O vacancy with 2 added H atoms near the amorphous HfO2/amorphous In3GaZn2O8 interface, a-In3GaZn2O8 side of interface 2, d = 0.5 Å by HISS (remark: one site in one model; the defect moves or rebonds away from this site; a lower structure may be missing; the passivant doesn't stay bonded at the defect; its depth differs with its charge; not checked against measurements) => passivation energy with respect to molecular H2 for EF at midgap of amorphous In3GaZn2O8 (exothermic < 0) -2.80 eV
Si_Ga-H complex near the a-SiO2/a-InGaZnO4 interface, a-InGaZnO4 side of interface 1, d = 2.5 Å by HISS (remark: one site in one model; not checked against measurements) => passivation energy with respect to molecular H2 for EF at midgap of amorphous InGaZnO4 (exothermic < 0) -1.60 eV
Ga dangling bond (backed by two Sb and one O) with added H near the interface of Al2O3 on Ga-terminated GaSb(001), 0.0 Å below interface 1 on the GaSb side, top Al2O3/cation-terminated GaSb(001) interface by r²SCAN (remark: one site in one model; a lower structure may be missing; not checked against measurements) => final-minus-initial energy of the passivation reaction, exchanging atoms with molecular H2, at EF = Ev + Eg/2 of GaSb -0.58 eV
N dangling bond (backed by two Si) with added H near the interface of SiO2 on Si3N4 (model 2), a-Si3N4 side of interface 2, d = 1.2 Å by r²SCAN (remark: one site in one model; a lower structure may be missing; not checked against measurements) => passivation energy with respect to molecular H2 for EF at midgap of amorphous Si3N4 (exothermic < 0) -1.85 eV
Ga dangling bond (backed by three N) with added H near the interface of SiO2 on GaN(1-100), in the GaN, 0.6 Å away from interface 1 by HISS (remark: one site in one model; a lower structure may be missing; the passivant doesn't stay bonded at the defect; the defect moves or rebonds away from this site; not checked against measurements) => final-minus-initial energy of the passivation reaction, exchanging atoms with molecular H2, at EF = Ev + Eg/2 of GaN -0.20 eV
O vacancy with added 2 H near the interface of Si4O5N2 on Si(001), a-Si4O5N2 side of interface 1, d = 0.3 Å by HISS (remark: one site in one model; not checked against measurements) => passivation energy relative to H2 molecules (negative if exothermic) with the Fermi level at Si midgap -0.78 eV
nitrogen substituting for silicon with added hydrogen close to the interface between SiO2 and Si(001), 2.8 Å from interface 1 on the Si side by HSE (remark: one site in one model; includes a wider rearrangement of the stack; not checked against measurements) => passivation energy relative to H2 molecules (negative if exothermic) with the Fermi level at Si midgap -0.88 eV
H added to a threefold-coordinated C atom (bonded to three Si) near the interface of SiO2 with the polar surfaces of 4H-SiC (model 2), 1.0 Å deep in 4H-SiC, interface 2, C-face (000-1) 4H-SiC/SiO2 by HSE (remark: one site in one model; a lower structure may be missing; this method missed its lab check) => energy change on passivation with the atomic chemical potential set by H2 molecules and the Fermi level at the center of the 4H-SiC bandgap (negative if energy is released) -2.10 eV
an O vacancy with added H near the interface of amorphous Al2O3 on amorphous InGaZnO4, 2.0 Å into the amorphous Al2O3 from interface 1 by HISS (remark: one site in one model; a lower structure may be missing; the passivant doesn't stay bonded at the defect; includes a wider rearrangement of the stack; its depth differs with its charge; not checked against measurements) => passivation energy with respect to molecular H2 for EF at midgap of amorphous InGaZnO4 (exothermic < 0) -3.24 eV
O on As's site with added H near the interface of Al2O3 on As-terminated In0.5Ga0.5As(001), 4.4 Å below the upper Al2O3/As-terminated In0.5Ga0.5As(001) interface (interface 1), in the In0.5Ga0.5As by HSE (remark: one site in one model; its depth differs with its charge; not checked against measurements) => final-minus-initial energy of the passivation reaction, exchanging atoms with molecular H2, at EF = Ev + Eg/2 of In0.5Ga0.5As -0.21 eV
Ge dangling bond (backed by three Si) with added H near the interface of SiO2 on relaxed Si0.75Ge0.25(001), in the Si0.75Ge0.25, 0.6 Å away from interface 2 by r²SCAN (remark: one site in one model; a lower structure may be missing; the same calculation in HSE06 missed its lab check) => final-minus-initial energy of the passivation reaction, exchanging atoms with molecular H2, at EF = Ev + Eg/2 of Si0.75Ge0.25 -0.72 eV
Al_Zn-H complex near the a-Al2O3/a-InGaZn4O7 interface, a-InGaZn4O7 side of interface 1, d = 0.1 Å by HSE (remark: one site in one model; the passivant doesn't stay bonded at the defect; its depth differs with its charge; not checked against measurements) => passivation energy with respect to molecular H2 for EF at midgap of amorphous InGaZn4O7 (exothermic < 0) -1.54 eV